Calculated properties

The band of the Si-O stretch of OH bonded to Si (mixed with the motion of the slab's own bonds; the lower in wavenumber of 2 such; one mode per cell) at the reacting site before the step O-H* + O-Hf(C5H5)(NMe2)2* → (O)2Hf(C5H5)(NMe2)* + HNMe2 (earlier: HfCp(NMe2)3 binds at O-H and loses NMe2 as HNMe2) on amorphous SiO2 with 4.1 OH per nm² (1.5 nm² cell) was studied in PBEsol (remark: one small patch, and a learned potential made the glass), where its mean bond distance of the stretching bonds equals 1.646 Å.

Within rev-vdW-DF2, the band of the less bonded N-H stretch of hydrogen-bonded NH2 bonded to Mo and Si (one mode per cell) at the reacting site after the step Mo(CO)6 → Mo(CO)5* + CO on β-Si3N4(0001) with 6.0 NH2 and 6.0 NH per nm² (1.5 nm² cell) (remark: the product may have lower forms) is found to have a mean bond distance of the stretching bonds of 1.031 Å.

The band of the antisymmetric Si-H stretch of SiH3 bonded to Si (one mode per cell) at the reacting site after the step Si2H6(g) → Si2H5* + H* (at two bonded surface atoms (bare Ge and bare Ge)) on H/Si(110) (H-capped everywhere but the reacting site) (1.3 nm² surface cell) was studied in rev-vdW-DF2 (remark: the product may have lower forms), where its mean bond distance of the stretching bonds equals 1.495 Å.

Within r²SCAN+rVV10, the band of the O-H stretch of hydrogen-bonded OH bonded to two Hf (the lower in wavenumber of 2 such; one mode per cell) at the reacting site after the step O-H* + HfCl4 → O-HfCl3* + HCl on hydroxylated m-HfO$_2$(001) (7.6 μ-OH per nm²) (1.1 nm² surface cell) (remark: the product may have lower forms) is found to have a mean bond distance of the stretching bonds of 1.001 Å, a Cartesian spring constant between the bonded atoms along the internuclear axis of 32.4 eV/Å² and a H···O hydrogen-bond length of 1.71 Å.

Within r²SCAN+rVV10, the band of the O-H stretch of OH bonded to Al (3 modes per cell) on a-Al$_2$O$_3$ (7.2 OH/nm²) (1.1 nm² surface cell) (remark: one small patch, and a learned potential made the glass) is found to have a mean bond distance of the stretching bonds of 0.957 Å and a Cartesian spring constant between the bonded atoms along the internuclear axis of 51.6 eV/Å².